Relaxed structures from a DFT study of S on Ge's site at the perfect screw dislocation in Ge (Fd-3m)

They can include metastable forms and reference structures, such as a clean host or a free molecule. Learned potentials proposed many of the starting structures, and made any amorphous part.

The defect in the dipole's cell (Ge575S, charge +1), relaxed in r2SCAN:
576
Lattice="21.2816 -19.7002 2.0054 20.7081 19.7002 -2.014 0 0 16.0607" pbc="T T T"
Ge 30.177 10.256 -0.995
Ge 27.847 9.469 -0.772
Ge 13.864 6.909 -0.673
Ge 13.866 9.372 -0.748
Ge 25.541 6.182 -0.565
Ge 16.184 10.211 -0.595
Ge 23.178 10.282 -0.57
Ge 16.176 12.674 -0.561
Ge 25.486 13.589 -0.606
Ge 18.559 6.139 -0.498
Ge 20.875 6.98 -0.486
Ge 20.86 9.441 -0.53
Ge 23.166 12.746 -0.515
Ge 18.493 13.51 -0.477
Ge 18.596 3.679 -0.35
Ge 18.463 15.97 -0.334
Ge 20.769 16.823 -0.309
Ge 14.195 -0.472 0.047
Ge 16.456 0.38 -0.038
Ge 40.769 0.404 0.015
Ge 20.689 19.279 -0.042
Ge 5.827 0.471 0.091
Ge 33.424 0.36 0.199
Ge 25.781 -3.653 0.399
Ge 14.118 -2.935 0.375
Ge 5.71 2.92 0.379
Ge 36.059 3.642 0.444
Ge 30.606 0.512 0.464
Ge 28.113 -2.815 0.551
Ge 33.732 2.81 0.635
Ge 8.045 3.67 0.63
Ge 11.837 -3.871 0.672
Ge 8.045 6.151 0.728
Ge 30.457 -6.957 0.847
Ge 11.827 -6.291 0.754
Ge 31.363 6.982 0.895
Ge 10.359 9.425 0.991
Ge 31.362 9.441 0.963
Ge 9.473 -6.983 1.091
Ge 32.743 -6.045 1.138
Ge 10.361 6.956 1.08
Ge 32.73 -3.497 1.187
Ge 29.021 6.25 1.21
Ge 12.683 10.237 1.192
Ge 29.028 3.819 1.283
Ge 26.681 10.287 1.283
Ge 26.674 12.757 1.349
Ge 7.06 -2.774 1.442
Ge 12.755 2.798 1.398
Ge 15.053 6.106 1.379
Ge 17.361 9.404 1.428
Ge 24.355 9.467 1.419
Ge 14.998 13.508 1.426
Ge 15.075 3.644 1.54
Ge 22.051 6.166 1.529
Ge 17.373 6.943 1.481
Ge 24.369 7.004 1.45
Ge 19.679 10.242 1.476
Ge 19.665 12.702 1.523
Ge 21.978 13.545 1.516
Ge 4.745 -3.642 1.567
Ge 35.091 -2.86 1.575
Ge 26.748 2.903 1.582
Ge 10.755 -0.564 1.679
Ge 19.775 2.859 1.692
Ge 22.084 3.704 1.666
Ge 21.943 16.004 1.666
Ge 26.796 0.435 1.868
Ge 17.556 -0.449 2.029
Ge 24.493 -0.397 1.961
Ge 34.961 -0.412 1.968
Ge 2.269 0.437 1.996
Ge 12.974 0.372 1.963
Ge 19.862 0.404 1.971
Ge 37.292 0.404 2.028
Ge 6.967 -0.341 2.12
Ge 20.025 -16.84 2.294
Ge 22.334 -15.987 2.307
Ge 22.255 -3.691 2.295
Ge 17.604 -2.907 2.275
Ge 24.567 -2.844 2.336
Ge 22.316 -13.526 2.443
Ge 19.963 -6.994 2.441
Ge 22.279 -6.152 2.447
Ge 15.293 -3.749 2.383
Ge 37.259 2.848 2.391
Ge 4.537 3.738 2.391
Ge 17.654 -12.759 2.496
Ge 24.632 -12.686 2.513
Ge 17.65 -10.295 2.54
Ge 24.635 -10.224 2.544
Ge 19.969 -9.457 2.491
Ge 15.305 -6.206 2.528
Ge 15.331 -13.591 2.596
Ge 26.961 -6.921 2.611
Ge 10.624 -2.889 2.619
Ge 12.989 -9.488 2.748
Ge 26.952 -9.38 2.68
Ge 12.991 -7.038 2.749
Ge 29.331 -3.653 2.673
Ge 32.544 3.701 2.724
Ge 29.299 -6.125 2.803
Ge 9.199 3.006 2.764
Ge 32.544 6.156 2.845
Ge 30.177 10.272 3.027
Ge 9.098 0.597 3.051
Ge 30.157 0.631 3.071
Ge 33.956 -6.99 3.163
Ge 8.298 -6.126 3.169
Ge 11.549 6.114 3.156
Ge 8.311 -3.652 3.288
Ge 31.63 -2.828 3.31
Ge 30.201 3.042 3.262
Ge 11.554 3.643 3.308
Ge 13.871 6.939 3.336
Ge 27.857 7.014 3.276
Ge 13.861 9.408 3.253
Ge 27.849 9.476 3.268
Ge 16.186 10.22 3.415
Ge 23.174 10.274 3.442
Ge 16.172 12.682 3.445
Ge 25.48 13.576 3.397
Ge 18.55 6.133 3.514
Ge 25.537 6.193 3.454
Ge 20.869 6.973 3.525
Ge 20.855 9.436 3.483
Ge 23.161 12.737 3.497
Ge 18.489 13.517 3.536
Ge 36.262 -3.731 3.575
Ge 3.538 -2.838 3.635
Ge 16.27 2.821 3.608
Ge 25.563 3.731 3.578
Ge 38.576 -2.901 3.694
Ge 23.256 2.891 3.694
Ge 18.584 3.671 3.66
Ge 18.464 15.978 3.682
Ge 20.769 16.826 3.711
Ge 28.01 -0.33 3.908
Ge 3.367 -0.394 3.992
Ge 21.046 -0.417 3.996
Ge 38.521 -0.445 3.973
Ge 16.32 0.373 3.983
Ge 23.342 0.434 3.95
Ge 40.822 0.405 4.012
Ge 20.688 19.279 4.007
Ge 13.998 -0.486 4.097
Ge 33.987 0.391 4.113
Ge 5.627 0.457 4.069
Ge 23.512 -16.809 4.287
Ge 18.863 -16.016 4.34
Ge 18.774 -3.724 4.298
Ge 21.082 -2.873 4.269
Ge 18.796 -6.183 4.442
Ge 25.762 -3.64 4.409
Ge 14.115 -2.934 4.388
Ge 31.78 -0.551 4.401
Ge 5.706 2.919 4.394
Ge 18.836 -13.557 4.479
Ge 25.805 -13.505 4.523
Ge 21.152 -12.716 4.461
Ge 21.145 -10.254 4.5
Ge 23.464 -9.415 4.537
Ge 16.481 -7.019 4.523
Ge 23.459 -6.951 4.48
Ge 28.078 -2.778 4.521
Ge 36.068 3.66 4.462
Ge 16.484 -9.479 4.564
Ge 25.779 -6.108 4.572
Ge 11.78 -3.682 4.648
Ge 33.75 2.822 4.617
Ge 14.169 -12.766 4.652
Ge 28.127 -12.69 4.692
Ge 14.169 -10.314 4.708
Ge 28.129 -10.232 4.702
Ge 7.987 3.855 4.684
Ge 11.782 -6.161 4.756
Ge 7.999 6.274 4.758
Ge 30.469 -6.991 4.871
Ge 31.353 6.977 4.914
Ge 30.459 -9.452 4.95
Ge 10.364 9.418 5.008
Ge 31.355 9.439 4.98
Ge 9.466 -6.961 5.117
Ge 10.355 6.959 5.089
Ge 32.82 -6.286 5.186
Ge 32.841 -3.863 5.234
Ge 12.698 10.188 5.245
Ge 29.034 6.183 5.258
Ge 26.663 10.31 5.299
Ge 7.067 -2.815 5.426
Ge 12.766 2.761 5.445
Ge 29.03 3.715 5.361
Ge 15.049 6.098 5.391
Ge 17.358 9.404 5.443
Ge 24.347 9.468 5.436
Ge 26.657 12.768 5.369
Ge 22.043 6.169 5.542
Ge 17.371 6.938 5.498
Ge 24.358 7.006 5.467
Ge 19.679 10.241 5.491
Ge 19.663 12.705 5.538
Ge 15.014 13.48 5.457
Ge 21.982 13.547 5.532
Ge 4.748 -3.662 5.57
Ge 35.111 -2.928 5.602
Ge 26.712 2.921 5.606
Ge 15.084 3.627 5.559
Ge 9.062 0.548 5.696
Ge 19.765 2.86 5.703
Ge 22.074 3.708 5.679
Ge 21.947 16.01 5.684
Ge 26.812 0.467 5.892
Ge 17.557 -0.451 5.991
Ge 35.189 -0.473 6.013
Ge 6.842 -0.389 5.988
Ge 24.506 -0.389 5.994
Ge 19.847 0.403 5.953
Ge 12.859 0.327 6.127
Ge 2.278 0.434 6.067
Ge 37.441 0.381 6.053
Ge 20.043 -16.841 6.306
Ge 22.349 -15.995 6.32
Ge 22.253 -3.687 6.313
Ge 17.593 -2.907 6.28
Ge 15.287 -3.753 6.401
Ge 24.564 -2.838 6.356
Ge 37.276 2.827 6.392
Ge 4.536 3.735 6.405
Ge 22.326 -13.534 6.457
Ge 17.661 -12.748 6.512
Ge 24.64 -12.695 6.528
Ge 19.972 -9.45 6.509
Ge 19.964 -6.99 6.46
Ge 15.304 -6.211 6.535
Ge 22.279 -6.149 6.463
Ge 15.344 -13.581 6.62
Ge 17.654 -10.288 6.557
Ge 24.632 -10.236 6.558
Ge 26.949 -6.96 6.616
Ge 29.268 -3.679 6.646
Ge 9.197 2.872 6.631
Ge 12.98 -9.484 6.734
Ge 26.957 -9.425 6.687
Ge 12.98 -7.025 6.714
Ge 32.511 3.648 6.739
Ge 29.273 -6.148 6.802
Ge 10.627 -3.017 6.783
Ge 32.525 6.123 6.852
Ge 31.73 -0.633 6.988
Ge 30.172 10.265 7.042
Ge 10.726 -0.607 7.065
Ge 33.989 -7.065 7.242
Ge 8.277 -6.122 7.195
Ge 31.622 -3.051 7.163
Ge 11.528 6.102 7.167
Ge 8.273 -3.653 7.337
Ge 11.511 3.631 7.293
Ge 27.834 7.043 7.266
Ge 13.871 9.356 7.283
Ge 27.838 9.491 7.267
Ge 30.191 2.898 7.363
Ge 13.867 6.899 7.357
Ge 16.185 10.206 7.439
Ge 25.485 13.585 7.427
Ge 18.56 6.139 7.533
Ge 25.526 6.197 7.47
Ge 20.877 6.977 7.546
Ge 20.858 9.44 7.501
Ge 23.178 10.28 7.462
Ge 16.176 12.669 7.478
Ge 23.164 12.744 7.517
Ge 36.286 -3.762 7.596
Ge 3.554 -2.844 7.646
Ge 16.29 2.831 7.636
Ge 25.543 3.738 7.61
Ge 18.491 13.508 7.56
Ge 38.584 -2.911 7.723
Ge 23.237 2.893 7.711
Ge 18.599 3.679 7.683
Ge 18.458 15.969 7.711
Ge 20.764 16.82 7.732
Ge 38.536 -0.46 8.039
Ge 3.493 -0.397 8.029
Ge 20.988 -0.419 8.006
Ge 27.822 -0.398 8.005
Ge 33.838 0.317 7.954
Ge 16.466 0.383 7.993
Ge 23.285 0.434 7.952
Ge 20.669 19.273 8.024
Ge 14.202 -0.469 8.078
Ge 40.809 0.403 8.057
Ge 5.818 0.467 8.127
Ge 30.025 0.564 8.239
Ge 23.51 -16.808 8.315
Ge 18.87 -16.019 8.35
Ge 18.76 -3.722 8.311
Ge 21.065 -2.876 8.281
Ge 25.744 -3.672 8.421
Ge 14.121 -2.933 8.406
Ge 5.705 2.915 8.411
Ge 18.841 -13.561 8.491
Ge 25.806 -13.508 8.547
Ge 21.153 -12.721 8.472
Ge 21.143 -10.262 8.513
Ge 23.459 -9.425 8.549
Ge 16.468 -7.024 8.54
Ge 23.45 -6.965 8.493
Ge 18.783 -6.184 8.456
Ge 28.058 -2.829 8.547
Ge 36.068 3.627 8.456
Ge 16.475 -9.485 8.58
Ge 25.768 -6.134 8.58
Ge 33.754 2.761 8.587
Ge 14.149 -12.767 8.665
Ge 14.147 -10.298 8.72
Ge 28.122 -10.225 8.746
Ge 11.839 -3.868 8.703
Ge 8.041 3.663 8.662
Ge 28.119 -12.676 8.758
Ge 11.828 -6.287 8.786
Ge 8.04 6.141 8.759
Ge 30.458 -6.995 8.875
Ge 31.355 6.977 8.926
Ge 30.459 -9.458 8.964
Ge 10.355 9.404 9.024
Ge 31.36 9.439 8.994
Ge 9.472 -6.976 9.124
Ge 10.357 6.94 9.112
Ge 32.792 -6.243 9.197
Ge 32.819 -3.793 9.218
Ge 12.692 10.175 9.248
Ge 29 3.853 9.333
Ge 29.004 6.275 9.252
Ge 26.68 10.289 9.328
Ge 12.756 2.799 9.43
Ge 15.053 6.108 9.417
Ge 26.674 12.759 9.386
Ge 7.059 -2.775 9.475
Ge 17.374 6.94 9.515
Ge 24.367 7.007 9.493
Ge 17.361 9.401 9.463
Ge 24.353 9.469 9.456
Ge 19.679 10.24 9.51
Ge 14.994 13.484 9.477
Ge 4.744 -3.644 9.6
Ge 35.105 -2.948 9.604
Ge 26.721 2.914 9.614
Ge 15.076 3.645 9.575
Ge 22.051 6.166 9.566
Ge 19.664 12.7 9.559
Ge 21.978 13.543 9.55
Ge 10.757 -0.562 9.709
Ge 19.776 2.859 9.731
Ge 22.085 3.704 9.712
Ge 21.941 16.002 9.704
Ge 26.643 0.449 9.945
Ge 34.996 -0.498 9.961
Ge 24.385 -0.399 10.018
Ge 2.254 0.431 10.048
Ge 12.978 0.373 9.994
Ge 19.866 0.404 10.02
Ge 37.3 0.369 10.048
Ge 17.558 -0.448 10.069
Ge 6.965 -0.341 10.153
Ge 20.034 -16.841 10.326
Ge 22.339 -15.989 10.34
Ge 22.235 -3.701 10.322
Ge 17.604 -2.907 10.309
Ge 15.294 -3.749 10.416
Ge 24.536 -2.849 10.358
Ge 37.247 2.821 10.414
Ge 4.531 3.731 10.425
Ge 22.317 -13.53 10.474
Ge 17.654 -12.764 10.521
Ge 24.63 -12.694 10.544
Ge 19.965 -9.462 10.52
Ge 19.955 -7.001 10.47
Ge 22.268 -6.16 10.475
Ge 15.334 -13.604 10.619
Ge 17.648 -10.301 10.569
Ge 24.628 -10.235 10.573
Ge 26.942 -6.945 10.633
Ge 15.305 -6.208 10.56
Ge 10.625 -2.887 10.649
Ge 26.943 -9.399 10.707
Ge 29.277 -3.694 10.667
Ge 32.556 3.645 10.712
Ge 12.987 -9.49 10.779
Ge 12.99 -7.039 10.78
Ge 29.276 -6.16 10.815
Ge 30.078 0.576 10.803
Ge 9.198 3.006 10.796
Ge 32.547 6.115 10.853
Ge 9.099 0.597 11.082
Ge 30.178 10.271 11.058
Ge 33.974 -7.076 11.234
Ge 8.297 -6.123 11.202
Ge 31.634 -3.044 11.179
Ge 30.222 2.968 11.237
Ge 11.548 6.111 11.192
Ge 8.313 -3.65 11.32
Ge 11.552 3.641 11.342
Ge 27.864 7.003 11.332
Ge 13.86 9.399 11.314
Ge 27.853 9.47 11.312
Ge 13.871 6.932 11.384
Ge 25.481 13.577 11.432
Ge 18.551 6.131 11.548
Ge 25.541 6.19 11.496
Ge 20.855 9.434 11.516
Ge 16.186 10.214 11.454
Ge 23.174 10.274 11.477
Ge 16.173 12.675 11.491
Ge 23.163 12.736 11.53
Ge 36.248 -3.752 11.632
Ge 16.271 2.82 11.643
Ge 25.578 3.729 11.633
Ge 20.868 6.972 11.56
Ge 18.488 13.516 11.573
Ge 38.554 -2.91 11.742
Ge 3.537 -2.841 11.669
Ge 23.267 2.888 11.741
Ge 18.585 3.669 11.696
Ge 18.454 15.978 11.722
Ge 20.761 16.824 11.746
Ge 31.796 -0.714 11.898
Ge 28.005 -0.355 11.879
Ge 3.369 -0.397 12.032
Ge 16.321 0.373 12.02
Ge 23.346 0.434 12.042
Ge 20.67 19.278 12.043
Ge 13.998 -0.486 12.13
Ge 38.417 -0.46 12.061
Ge 21.047 -0.417 12.062
Ge 33.95 0.369 12.095
Ge 40.751 0.391 12.078
Ge 5.628 0.457 12.105
Ge 23.505 -16.815 12.324
Ge 18.776 -3.726 12.333
Ge 21.086 -2.876 12.308
Ge 18.851 -16.032 12.368
Ge 25.738 -3.656 12.417
Ge 14.116 -2.935 12.421
Ge 5.707 2.92 12.428
Ge 18.829 -13.569 12.507
Ge 21.145 -12.726 12.491
Ge 21.138 -10.263 12.53
Ge 23.448 -6.962 12.507
Ge 18.796 -6.187 12.474
Ge 28.047 -2.8 12.525
Ge 36.055 3.642 12.485
Ge 25.798 -13.512 12.555
Ge 16.482 -9.486 12.593
Ge 23.456 -9.425 12.566
Ge 16.48 -7.024 12.555
Ge 25.765 -6.123 12.594
Ge 33.734 2.809 12.639
Ge 14.166 -12.782 12.673
Ge 28.121 -12.7 12.723
Ge 14.166 -10.326 12.736
Ge 28.119 -10.246 12.731
Ge 11.78 -3.682 12.679
Ge 7.987 3.857 12.717
Ge 11.783 -6.161 12.786
Ge 7.998 6.277 12.791
Ge 30.44 -7.014 12.896
Ge 31.368 6.958 12.929
Ge 30.448 -9.47 12.978
Ge 10.359 9.426 13.042
Ge 31.36 9.425 13.002
Ge 9.467 -6.962 13.148
Ge 10.354 6.965 13.122
Ge 32.79 -6.324 13.216
Ge 32.809 -3.906 13.203
Ge 29.071 6.114 13.285
Ge 12.682 10.223 13.292
Ge 26.665 10.308 13.334
Ge 29.109 3.615 13.397
Ge 15.05 6.092 13.431
Ge 26.659 12.767 13.402
Ge 7.07 -2.815 13.456
Ge 12.765 2.76 13.478
Ge 17.371 6.936 13.531
Ge 24.361 7.004 13.504
Ge 17.361 9.4 13.477
Ge 24.35 9.466 13.469
Ge 19.68 10.241 13.522
Ge 15.001 13.495 13.49
Ge 4.752 -3.662 13.602
Ge 35.043 -2.929 13.642
Ge 26.766 2.892 13.642
Ge 15.082 3.623 13.594
Ge 22.045 6.168 13.577
Ge 19.668 12.703 13.568
Ge 21.985 13.548 13.561
Ge 9.066 0.549 13.725
Ge 19.77 2.859 13.738
Ge 22.079 3.707 13.717
Ge 21.952 16.01 13.711
Ge 17.555 -0.454 14.031
Ge 6.85 -0.388 14.018
Ge 19.845 0.403 14.003
Ge 26.989 0.45 13.978
S 30.99 -0.854 14.055
Ge 24.619 -0.385 14.055
Ge 37.213 0.347 14.148
Ge 2.268 0.434 14.099
Ge 34.857 -0.492 14.17
Ge 12.855 0.326 14.158
Ge 20.018 -16.852 14.344
Ge 22.272 -3.683 14.347
Ge 17.596 -2.909 14.314
Ge 22.331 -16.006 14.354
Ge 15.289 -3.755 14.433
Ge 24.592 -2.837 14.392
Ge 37.226 2.808 14.438
Ge 4.535 3.739 14.437
Ge 22.313 -13.544 14.489
Ge 17.655 -12.756 14.539
Ge 19.971 -9.453 14.539
Ge 19.968 -6.99 14.491
Ge 22.286 -6.146 14.495
Ge 15.337 -13.593 14.645
Ge 24.63 -12.705 14.56
Ge 17.652 -10.292 14.587
Ge 24.62 -10.247 14.589
Ge 26.923 -6.98 14.643
Ge 15.305 -6.213 14.566
Ge 29.169 -3.733 14.649
Ge 26.945 -9.44 14.716
Ge 12.981 -7.029 14.743
Ge 9.199 2.873 14.662
Ge 12.983 -9.489 14.761
Ge 29.242 -6.185 14.832
Ge 10.626 -3.018 14.813
Ge 32.552 3.682 14.785
Ge 32.547 6.145 14.878
Ge 31.476 -2.948 14.971
Ge 10.725 -0.609 15.096
Ge 8.278 -6.124 15.225
Ge 11.528 6.107 15.198
Ge 33.959 -7.011 15.297
Ge 11.512 3.634 15.324
Ge 27.856 7.011 15.282
Ge 8.274 -3.654 15.367
Ge 30.3 2.81 15.431
Ge 36.248 -3.744 15.635
Ge 25.573 3.722 15.634
Ge 3.558 -2.841 15.673
Ge 16.289 2.826 15.665
Ge 23.26 2.888 15.738
Ge 38.558 -2.906 15.755
Ge 3.505 -0.392 16.049
Ge 21.023 -0.418 16.037
Ge 23.34 0.429 15.983
Ge 38.473 -0.453 16.064
Ge 28.221 -0.373 16.08
Ge 23.506 -16.807 16.346
Ge 18.771 -3.719 16.342
Ge 21.082 -2.873 16.314
Ge 18.837 -16.038 16.384
Ge 18.823 -13.573 16.522
Ge 21.142 -12.728 16.503
Ge 21.141 -10.264 16.545
Ge 23.46 -6.956 16.527
Ge 18.79 -6.179 16.487
Ge 25.807 -13.502 16.579
Ge 16.481 -9.478 16.609
Ge 23.46 -9.421 16.581
Ge 16.474 -7.019 16.57
Ge 25.784 -6.121 16.615
Ge 14.164 -12.753 16.693
Ge 14.155 -10.288 16.749
Ge 28.123 -12.664 16.79
Ge 28.126 -10.208 16.778
Ge 30.466 -9.429 16.997
